Computed values

According to HSE06@PBE, As1 Na6 P1 Se8 (P-4, no. 81) (under biaxial strain of +1.5% in the (001) plane, other dimensions fixed) has a calculated bandgap of 1.57 eV.

According to PBE, Al2 Ba1 Hf1 O6 (Imm2, no. 44) has an average volume per atom of 11.3 A^3/atom.